First-principles data

compound & space group & case & functional & remark & result \\
\hline
gaseous Al(EtCp) & - & name: (ethylcyclopentadienyl)aluminium & binary-encounter-Bethe (BEB) theory on G0W0 levels//ωB97X-D3(BJ) & not checked against measurements & total EI cross section (50 eV) 20.8 Å²; total EI cross section (70 eV) 21.4 Å²; total EI cross section (100 eV) 20.3 Å²; total EI cross section (200 eV) 15.6 Å²; total EI cross section (500 eV) 8.91 Å²; total EI cross section (1000 eV) 5.35 Å² \\
gas-phase dissociative ionization e⁻ + Si(OMe)3(Me-amd) → Si(OMe)2(Me-amd) + OCH3⁺ (rearranged) + 2 e⁻ & - & Me-amd: N,N'-dimethylacetamidinato & PBE0-D3(BJ)//ωB97X-D3(BJ) & not checked against measurements & reaction threshold energy from thermochemistry at 0 K 11.77 eV \\
a 5-atom Zn cluster on Si(100)-(2×1), with one H on each dimer atom & - & unreacted with the surface & r2SCAN+rVV10 & this method missed its lab check & energy of the non-flat (heaped or upright) geometry referenced to the flat-lying geometry -0.17 eV \\
ZrC & Fm-3m & Pt on C's site & DFT (r2SCAN) & - & Bader charge on Pt -1.45 e; atomic magnetic moment of platinum 0 μ_B; relaxation volume ΔV$_{rel}$ 16.6 Å³; shortest Pt-Zr interatomic distance 2.56 Å \\
reaction TiCpCl3* → TiCl3* + (Cp)* on Al-terminated Al3Ti(110) precovered with 17.1 Al per nm² & - & supercell area of 1.4 nm² & harmonic transition-state theory on RPBE//rev-vdW-DF2 & the barrier may be too high, as the path starts above the reactants' lowest state; DFT didn't follow the whole path; may be too fast, as any rise to the separated fragments isn't counted & log₁₀ of the forward rate constant k$_f$ (s⁻¹) at 200 °C -2.5; log₁₀ of the forward rate constant k$_f$ (s⁻¹) at 300 °C 0.2; log₁₀ of the forward rate constant k$_f$ (s⁻¹) at 400 °C 2.2; log10 of the probability of reaction per surface impingement from the gas at 300 °C -17.3 \\
α-In$_2$Se$_3$-type In$_2$S$_2$Se QL, atomic order S-In-S-In-Se (bottom first) & - & whole-cell coherent switching with frozen lattice, polar form: 4-fold metal down & DFT (r2SCAN) & not checked against measurements & polarization reversal barrier out of the polar state 62.13 meV per 5-atom cell; polarization switching barrier from the reversed state back to the polar state 63.14 meV per 5-atom cell \\
bare (001) surface of monoclinic HfO$_2$ & - & O atom (bonded to C, and to 2 Hf of the surface) of intact adsorbed CO2, surface coverage 0.95 nm⁻² & HSE06 ΔSCF on r2SCAN+rVV10 geometries & its lab check passed, but had no case like this; the surface is metastable, as it has a lower form & BE(O 1s) relative to E$_{vac}$ of the surface prior to adsorption (single-line experimental calibration) 538.49 eV; XPS chemical shift of O 1s from the substrate component 2.45 eV \\
CH$_2$C(C)CH$_2$* → CH$_2$C(C)CH* + H* on Al/Cu-terminated η2-CuAl(001) (axes b < c < a) & - & - & harmonic transition-state theory on optB88-vdW//rev-vdW-DF2 & the same calculation in rev-vdW-DF2 missed its lab check on barriers & log₁₀ of the forward rate constant k$_f$ (s⁻¹) at 200 °C -5.1; log₁₀ of the forward rate constant k$_f$ (s⁻¹) at 300 °C -1.9; log₁₀ of the forward rate constant k$_f$ (s⁻¹) at 400 °C 0.4; log10 of the reverse rate constant in s⁻¹ at 300 °C, per site at unit coverages 6.3 \\